Simulation summary

MnPdN2 (I-42d), -2.4% uniaxial deformation along [100] by WC → density of states N(E) averaged over approximately EF ± 0.2 eV 0.751 states/eV per atom
Ni3N2 (R-3c) by LDA (remark: doubtful: it includes the strain energy of another functional's geometry) → E_form 0.2 eV atom⁻¹
CuFeBr2I2 (P1) by PBEsol → volume 31 Å^3/atom
Cs2LiMnH6 (P-3m1) by PBEsol+SOC → largest atomic spin magnetic moment 2.052 μ_B
Cd3Hg4Se2Te5 (R3m) by PBEsol+D3(BJ) (remark: doubtful: it includes the strain energy of another functional's geometry) → E_form -0.1 eV atom⁻¹
Mn2CoS2O4 (Cm) by rev-vdW-DF2 (remark: doubtful) → spin polarization near EF 70.02 %
La2IrO5 (I4/m) by MACE-MPA-0 (machine-learned potential) → isotropic shear modulus μ (Hill approximation) 46.59 GPa, aggregate Young's modulus Y (VRH) 123.9 GPa, elastic modulus C11 201.3 GPa, elastic modulus C12 102.8 GPa, elastic modulus C13 79.66 GPa, elastic modulus C33 174.6 GPa
boron monoselenide (BSe) (Fmm2) by mTASK → absorption edge at α = 10 μm⁻¹ 4.547 eV, reflectivity at 589 nm 18.16 %, 589 nm refractive index 2.485, k at 589 nm 0.000, 193 nm refractive index 3.903, k at 193 nm 1.216
Fe5Co2Ni (Cmm2) by r2SCAN (remark: doubtful: it includes the strain energy of another functional's geometry) → E_form 0.0 eV atom⁻¹
CsHg (P-1) by r2SCAN → unit-cell edge length a 7.290 angstrom, b-axis length 7.592 angstrom, lattice constant c 7.685 angstrom, density 5.673 g/cm³, average nearest-neighbor distance 3.464 angstrom, shortest distance between mercury and a neighbouring atom 3.025 angstrom [experiment: density 5.91 g/cm³ (KHg type, triclinic)]
Rh3Zn (Imm2) by LDA → volume 13 Å^3/atom
TiNbSn2As2 (P4mm) by revTPSS (remark: doubtful: it includes the strain energy of another functional's geometry) → E_form -0.3 eV atom⁻¹
UCo3 (R-3m) by PBEsol → volume 13 Å^3/atom
HfW3N2 (P4mm) by r2SCAN → unit-cell edge length a 3.106 angstrom, lattice constant c 7.821 angstrom, density 16.69 g/cm³, average nearest-neighbor distance 2.179 angstrom
silane (SiH4) (C2/c), under 2 GPa by LDA → theoretical energy band gap 4.8 eV
FeCo2Ga (P4/mmm) by PBEsol (remark: without LO-TO splitting) → ω_max(Γ) 297 1/cm
Ta4MoRuC2N4 (Cm) by LAK → density of states N(E) averaged over approximately EF ± 0.4 eV 0.397 states/eV per atom
Nb3Fe2Cu (P4/mmm) by LDA → density of states N(E) averaged over approximately EF ± 0.2 eV 0.997 states/eV per atom, spin polarization near EF 34.24 %, largest atomic spin magnetic moment 0.936 μ_B
RhNiTi2Al4 (Imm2) by PBEsol → volume 14 Å^3/atom
Ga5Al2Sb7 (I-4m2), -2.4% uniaxial strain along [001] by PBEsol (remark: doubtful: the gap is so narrow that the bands may be inverted) → reciprocal of the direction-averaged inverse hole effective mass 0.053 m0
NbMo3Se7Te (P3m1), +2% isotropic strain within the (0001) plane by GFN1-xTB (tight binding) → strain energy 6.362 meV per atom, average in-plane stress (tensile positive) 2.550 GPa
Hf3InN2 (P6_3/mmc), under 16 GPa by r2SCAN (remark: doubtful) → volume 14 Å^3/atom
HfTi3WC5 (R3m) by PBEsol → volume 10 Å^3/atom
Cu2HPS4 (P1) by PBEsol → volume 16 Å^3/atom
Hf2InP (P6_3/mmc), +0.75% isotropic strain within the (0001) plane by r2SCAN → unit-cell edge length a 3.574 angstrom, lattice constant c 14.92 angstrom, density 10.12 g/cm³, average nearest-neighbor distance 2.659 angstrom, shortest center-to-vertex distance in the In coordination polyhedron 3.081 angstrom, longest In–X distance (X = first-shell neighbor) 3.081 angstrom
NaGeSb (P6_3mc) by LDA → theoretical energy band gap 0.0 eV
Hf3NiN (Cmcm) by r2SCAN → unit-cell edge length a 3.263 angstrom, b-axis length 10.97 angstrom, lattice constant c 8.648 angstrom, density 13.05 g/cm³, average nearest-neighbor distance 2.330 angstrom
RhPdIn2 (Pm-3m) by MACE-MPA-0 (machine-learned potential) → bulk elastic modulus 123 GPa
Ac2CrAlO6 (P4/mmm) by CHGNet 0.3.0 (machine-learned potential) (remark: not the ground state) → volume 12 Å^3/atom
GaCu2Ag (P4/mmm), on the lattice of AuCu2Ag by HSE12s → Debye temperature ΘD from the average sound velocity 213.7 K
ordered Sn0.25Ge0.75Se0.75Te0.25 (Pm), +2.25% shear, axes [010] and [100] by LDA → strain energy 1.596 meV per atom, shear component of the stress tensor 0.948 GPa
MoPt3Cu2 (P4/mmm), +0.5% isotropic strain within the (001) plane by EAM (force field) → volume 14 Å^3/atom